First-principles data

When hexagonal Sc₅Mg₄ [P6₃/mcm, hexagonal] is calculated with r2SCAN meta-GGA, the average atomic basin volume of scandium from Bader analysis is 19.7 Å^3 and the average atomic basin volume of magnesium from Bader analysis is 23.0 Å^3.
We ran r2SCAN meta-GGA on CaY3Au2 [Pmc21] and found that its average atomic basin volume of calcium from Bader analysis is 15.6 Å^3, its average atomic basin volume of yttrium from Bader analysis is 19.1 Å^3 and its average atomic basin volume of gold from Bader analysis is 44.3 Å^3.